{"formula": "InNiLa3S7", "sg": "P6_3", "xc": "DFT-r2SCAN", "remark": "without LO-TO splitting", "highest phonon wavenumber at q = 0 (without LO–TO splitting) [cm⁻¹]": 355}
{"formula": "RhFeTeO6", "sg": "P4_2nm", "xc": "DFT-HSE06", "ε_inf": 5.64, "refractive index n": 2.38, "birefringence magnitude": 0.223, "reflectance in the transparent region below the gap": 0.166, "electronic dipole polarizability [Å³ per formula unit]": 14.2}
{"formula": "Pt3In2", "sg": "P63/mmc", "case": "electrons", "xc": "r2SCAN + spin-orbit coupling", "remark": "The undoped crystal's own electrons and holes change the coefficient by 10 μV/K or more up to 10²¹ per cm³ at 300 K, up to 10²¹ at 600 K and up to 10²¹ at 900 K, and the second set's often at heavier doping and lower temperature too. Those values, of which some even have their sign reversed, hang on the overlap, and on giving electrons and holes the same relaxation time", "900 K Seebeck coefficient when doped to 1e+18 carriers per cubic centimeter [μV/K]": -8, "900 K Seebeck coefficient when doped to 1e+19 carriers per cubic centimeter [μV/K]": -8, "900 K Seebeck coefficient when doped to 1e+20 carriers per cubic centimeter [μV/K]": -10, "900 K Seebeck coefficient when doped to 1e+21 carriers per cubic centimeter [μV/K]": -30}
{"formula": "Ga2Ba3Se6", "sg": "C2/c", "xc": "r2SCAN+rVV10", "remark": "without LO-TO splitting", "highest phonon wavenumber at q = 0 (without LO–TO splitting) [cm⁻¹]": 272}
{"formula": "CuYBaTe3", "sg": "Cmcm", "case": "electron carriers", "xc": "r2SCAN + spin-orbit coupling", "remark": "The undoped crystal's own electrons and holes change the coefficient by 10 μV/K or more up to 10¹⁸ per cm³ at 600 K and up to 10¹⁹ at 900 K, and the second set's often at heavier doping and lower temperature too. Those values hang on the gap, and on giving electrons and holes the same relaxation time. r2SCAN usually makes a gap too narrow. HSE06 gives these bands a gap of 0.90 eV", "300 K Seebeck coefficient when doped to 1e+18 carriers per cubic centimeter [μV/K]": -422, "300 K Seebeck coefficient when doped to 1e+19 carriers per cubic centimeter [μV/K]": -229, "300 K Seebeck coefficient when doped to 1e+20 carriers per cubic centimeter [μV/K]": -78}
{"formula": "Mo3Ag2Te3O16", "sg": "C2", "xc": "DFT-r2SCAN", "remark": "signs depend on the cell's orientation", "d22 (SHG) [pm/V]": 5.29, "d16 (SHG) [pm/V]": 4.70, "d14 (SHG) [pm/V]": 2.90, "d23 (SHG) [pm/V]": 1.23}
{"formula": "GdP5", "sg": "P2_1/m", "case": "at T = 600 K", "xc": "DFT-r2SCAN", "phonon frequency below which 50% of the heat is carried for a grain size of 100 nm [cm⁻¹]": 65, "phonon frequency below which 90% of the heat is carried for a grain size of 100 nm [cm⁻¹]": 162}
{"formula": "SmRbO2", "sg": "R-3m", "case": "at T = 300 K", "xc": "DFT-r2SCAN", "median group velocity of heat-carrying phonons along the direction of highest thermal conductivity [km s⁻¹]": 2.0, "median phonon scattering time for heat-carrying modes in the direction of best heat conduction [ps]": 7.2}
{"formula": "Zn4MgSe5", "sg": "P3m1", "case": "at T = 300 K", "xc": "DFT-r2SCAN", "phonon thermal conductivity [W/(m·K)]": 12, "isotopically pure κ_ph [W/(m·K)]": 13, "κ_ph with boundary scattering for 100 nm grains [W/(m·K)]": 6.1, "lattice thermal diffusivity (D_lat) [mm²/s]": 7.2, "volumetric specific heat at constant volume [MJ/(m³ K)]": 1.67, "heat-capacity-weighted phonon–phonon linewidth in per cent of frequency": 0.86}
{"formula": "C12H22CaO14", "sg": "C2", "case": "electron carriers", "xc": "r2SCAN + spin-orbit coupling", "remark": "The electrons are so heavy that they may hop rather than move in bands, which the calculation assumes", "peak thermoelectric power factor per relaxation time at 300 K [×10¹⁰ W/(m K² s)]": 4.7, "peak thermoelectric power factor per relaxation time at 600 K [×10¹⁰ W/(m K² s)]": 5.0, "peak thermoelectric power factor per relaxation time at 900 K [×10¹⁰ W/(m K² s)]": 4.6}
{"formula": "AgSbO7Se2", "sg": "Cmcm", "xc": "r2SCAN+rVV10", "remark": "has imaginary modes; without LO-TO splitting", "highest phonon wavenumber at q = 0 (without LO–TO splitting) [cm⁻¹]": 860}
{"formula": "Sn2Ag3Ge3P6", "sg": "I-43m", "xc": "r2SCAN + spin-orbit coupling", "remark": "The undoped crystal's own electrons and holes change the coefficient by 10 μV/K or more up to 10¹⁸ per cm³ at 300 K, up to 10²⁰ at 600 K and up to 10²⁰ at 900 K, and the second set's often at heavier doping and lower temperature too. Those values, of which some even have their sign reversed, hang on the gap, and on giving electrons and holes the same relaxation time. r2SCAN usually makes a gap too narrow. HSE06 gives these bands a gap of 0.49 eV", "Seebeck coefficient at zero doping and 300 K with 1/τ(E) ∝ DOS(E) [μV/K]": -501, "Seebeck coefficient at zero doping and 600 K with 1/τ(E) ∝ DOS(E) [μV/K]": -224, "Seebeck coefficient at zero doping and 900 K with 1/τ(E) ∝ DOS(E) [μV/K]": -116}
{"formula": "SnFeMnTa", "sg": "F-43m", "xc": "DFT-r2SCAN", "Ta RMS displacement per axis at 298 K [Å]": 0.061, "Mn RMS displacement per axis at 298 K [Å]": 0.068, "Fe RMS displacement per axis at 298 K [Å]": 0.071, "Sn RMS displacement per axis at 298 K [Å]": 0.066}
{"formula": "ErAl3(BO3)4", "sg": "R32", "case": "at 600 K", "xc": "DFT-r2SCAN", "lattice thermal conductivity κ_L in the a direction [W/(m·K)]": 5.2, "κ_L,b [W/(m·K)]": 5.2, "phonon thermal conductivity parallel to c [W/(m·K)]": 5.1}
{"formula": "Cu4ZrTe4", "sg": "I-42m", "case": "at 600 K", "xc": "r2SCAN+rVV10", "a-axis κ_ph within one 100 nm crystallite [W/(m·K)]": 1.2, "κ_L along b in a single 100 nm grain [W/(m·K)]": 1.2, "lattice contribution to the thermal conductivity along c within one grain of size 100 nm [W/(m·K)]": 1.0}
{"formula": "CrKO2", "sg": "R-3m", "case": "at T = 600 K", "xc": "r2SCAN+U", "phonon thermal conductivity [W/(m·K)]": 10, "isotopically pure κ_ph [W/(m·K)]": 10, "κ_ph with boundary scattering for 100 nm grains [W/(m·K)]": 8.3, "lattice thermal diffusivity (D_lat) [mm²/s]": 3.2, "volumetric specific heat at constant volume [MJ/(m³ K)]": 3.23, "heat-capacity-weighted phonon–phonon linewidth in per cent of frequency": 2.0}